Calculated properties

[rev-vdW-DF2//r2SCAN+rVV10] H-covered Ge(001)-2×1, reaction H* + H* → H2(g) (recombinative desorption; both atoms leave one Ge atom) with both atoms from the first of two neighbouring top atoms that aren't dimerised (GeH-H and SnH-H), 2.56 nm² slab cell (remark: not checked against measurements; includes a rearrangement after desorption): ΔE_des of the gaseous product = -0.25 eV